Σ51 (551)[1-10] symmetric tilt grain boundary in fcc Cu, pulled along its normal at 0 K with the lateral lattice held, 48-site bicrystal 2.5 Å across at its narrowest with boundaries 12 Å apart by RPBE (remark: not checked against measurements; the boundary rearranged before its highest stress) => change of theoretical tensile strength versus perfect crystal, same pulling direction, smallest cell -12.5 %
non-crystalline In-Zn oxide of metal composition In:Zn = 5:1, O atom (bonded to 2 In and 2 Zn; 2.48 Å from the defect) at interstitial H (charge -1; as H on metal; nearest metals In at 1.9 Å, In at 2.0 Å, In at 2.9 Å, Zn at 3.1 Å and Zn at 3.4 Å) by HSE06 on r²SCAN geometries (remark: such values missed their lab check; a learned potential made the glass; usually not the lowest form at this charge) => ¹⁷O C_Q 2.72 MHz
non-crystalline In-Ga oxide of metal composition In:Ga = 1:2, O atom (bonded to 1 In and 2 Ga at 1.86 to 2.09 Å) (the lower in coupling of 2 such), defect-free, quenched sample 8 by LAK on r²SCAN geometries (remark: such values missed their lab check; a learned potential made the glass) => ¹⁷O C_Q 1.93 MHz
one Ca atom on free-standing monolayer 1H-MoS2 with a 21.8° tilt boundary of pentagons and heptagons, with Mo-Mo bonds, at the transition state for passing through by r²SCAN+rVV10 (remark: the saddle is unconfirmed) => atom–sheet distance, measured from the sheet's mid-plane 0.00 Å, Ca Bader charge 1.10 e, Hirshfeld-partitioned spin magnetization on Ca 0.07 μ_B, total spin magnetic moment 0.0 μ_B, minimum Ca–Mo distance 2.51 Å, minimum Ca–S distance 2.60 Å
amorphous form of AlF$_3$, ligand transfer F* + SiHCl(CH3)2 → Cl* + SiHF(CH3)2, which hands Cl to a top Al atom (originally bonded to 5 F), 1.39 nm² cell by r²SCAN+rVV10 (remark: not checked against measurements; one site of one small amorphous model) => energy of the most stable bound configuration located relative to reactants at infinite separation -1.57 eV, reaction energy from the strongest-bound state located to the separated products 1.51 eV
GaP, O$_{\mathrm{P}}$–Te$_{\mathrm{P}}$, charge +1, spin 1/2, about C1 symmetry, nucleus: Ga with 4 P at 2.36 Å, 3.87 Å from the atom with the most spin, the lower in isotropic coupling's size of 2 such by HSE06 (remark: this charge is never the stable one; the isotropic part lacks core polarization) => ⁶⁹Ga isotropic hyperfine coupling 108 MHz, ⁶⁹Ga anisotropic hyperfine parameter b (A∥ = a + 2b) 5.06 MHz
(Mg, W)-codoped t-ZrO$_2$ (P42/nmc) with dopants on 6.25% and 6.25% of cation sites, respectively, stress-free, one quasi-random Zr28Mg2W2O64 cell by r2SCAN (remark: the same calculation in r2SCAN+rVV10 missed its lab check; the tetragonal cell is distorted, and is tetragonal only on average) => mean static k value at fixed strain 48.7, lowest principal static dielectric constant at constant strain 19.7, ε$_2$^S (static, ε$_1$^S ≤ ε$_2$^S ≤ ε$_3$^S, principal values) 52.5, largest principal static ε$_r$ at constant strain 74.0
Co adatom on bare ZrN(100) by r²SCAN+rVV10 (remark: this method missed its lab check on metal adatoms; the program warned about an electronic state) => E$_b$ of the adatom relative to the free atom (negative = bound) -2.930 eV
Ni(PF$_3$)$_2$ adsorbed on the Al-terminated NiAl(100) surface by optB88-vdW//rev-vdW-DF2 (remark: the same calculation in rev-vdW-DF2 missed its lab check) => formation energy w.r.t. Ni(s) + HF(g) + PH$_3$(g) + H$_2$(g) -6.26 eV
amorphous In-Ga-Zn-O (In:Ga:Zn = 2:1:3), O atom (bonded to 2 In and 2 Zn; 2.93 Å from the defect) at an O vacancy holding one H (charge +1; as H on metal; the missing O was bonded to 1 In, 1 Ga and 1 Zn; nearest metals Zn at 1.9 Å, In at 2.2 Å, In at 3.0 Å, Zn at 3.1 Å and Zn at 3.1 Å) by HSE06 on r²SCAN geometries (remark: such values missed their lab check; a learned potential made the glass; includes a lasting rearrangement of the glass) => ¹⁷O C_Q 3.24 MHz
p(2×2)-reconstructed clean Ge(100) with buckled dimers, one impact of a neutral 15 eV Ar atom, incident along the normal, aimed at a point 0.1 Å from the middle of the widest gap between the top atoms, on a line that passes 1.88 Å from Ge 1.6 Å below the top and 0.26 Å from Ge 3.0 Å below the top, slab at 0 K, depths below the host's highest atom, negative above it by r²SCAN molecular dynamics (remark: one trajectory, not a mean) => projectile d$_{NN}$ (t = 1.3 fs) 3.92 Å, projectile d$_{NN}$ (t = 8.9 fs) 3.58 Å, projectile d$_{NN}$ (t = 16.6 fs) 3.17 Å, projectile d$_{NN}$ (t = 24.3 fs) 2.69 Å, projectile d$_{NN}$ (t = 32.4 fs) 2.31 Å, projectile d$_{NN}$ (t = 41.9 fs) 2.02 Å
F-43m phase of BP with C-for-B substitution at 6.25% of the B positions (doping level 2.7×10²¹ cm⁻³), periodic array of neutral dopants, at the undoped r2SCAN lattice, no spin-orbit coupling by TASK on r²SCAN geometries (remark: not checked against measurements) => shift of the valence band maximum on doping, referenced to the host atomic cores -0.163 eV, Bloch character retained by the valence band edge 97 %, VBM weight on C 2.4 %, E$_C$(doped) − E$_C$(undoped) with the host cores aligned -0.262 eV, fraction of spectral weight preserved at the conduction band edge 88 %, C-projected weight of the conduction-band edge 6.9 %